First-principles data

When the reaction O-H* + SiHCl3 → O-SiHCl2* + HCl on amorphous SiO2 with 4.1 OH per nm² (1.45 nm² cell) is calculated with ωB97M-V//r²SCAN+rVV10 (remark: r2SCAN+rVV10 missed its lab check on barriers; one patch of a glass that a learned potential made; the reference surface relaxed to a lower form; the slab has a lower form), the transition-state energy relative to the separated reactants is 0.19 eV. When the reaction C6H13S* + H2 → HexSH + H* at a full inhibitor layer of hexanethiol (bound by HexSH → C6H13S* + ½ H2; 5.7 per nm²) on bare Ru(0001) (1.57 nm² cell) is calculated with optB88-vdW//r²SCAN+rVV10 (remark: r2SCAN+rVV10 missed its lab check on layers' densities and losses; a higher saddle may lie on the way; a lower path may exist), the transition-state energy relative to the separated reactants is 1.06 eV and the highest energy barrier from a minimum lying on the path itself is 0.98 eV. When the reaction HfCp(NMe2)3 → C11H22HfN3* + H* (by C-H scission; HfCp(NMe2)3 = (cyclopentadienyl)tris(dimethylamido)hafnium) at a full inhibitor layer of thiophene (bound by thiophene → C4H4S*; 2.7 per nm²) on W (110), bare (1.48 nm² of surface per supercell) is calculated with optB88-vdW//r²SCAN+rVV10 (remark: not checked against measurements), the transition-state energy relative to the separated reactants is 0.05 eV, the activation energy E<sub>a</sub> referenced to the adsorbed state is 1.19 eV and the ΔE<sub>TS</sub> = E<sub>TS</sub>(with inhibitor) − E<sub>TS</sub>(without inhibitor), best site on each surface is 2.57 eV. When the reaction RuO4 → RuO4* (in which the surface's Si-N bond parts) at a full inhibitor layer of octylphosphonic acid (bound by OctPO3H2 + NH2* → PC8H18O3* + NH3; 4.3 per nm²), less one molecule per cell, on a-Si<sub>3</sub>N<sub>4</sub> with 4.3 NH<sub>2</sub>/nm² and 4.3 NH/nm² (1.16 nm² of surface per supercell) is calculated with rev-vdW-DF2//r²SCAN+rVV10 (remark: not checked against measurements; a structure isn't fully relaxed; from a constrained structure, not a true saddle; its edge-sharing tetrahedra may be unusually reactive; its electronic state is in doubt; one patch of a glass that a learned potential made; other bonds change too; the reference layer relaxed to a lower form; the slab has a lower form), the transition-state energy relative to the separated reactants is 5.36 eV, the activation energy E<sub>a</sub> referenced to the adsorbed state is 5.66 eV and the ΔE<sub>TS</sub> = E<sub>TS</sub>(with inhibitor) − E<sub>TS</sub>(without inhibitor), best site on each surface is 5.04 eV.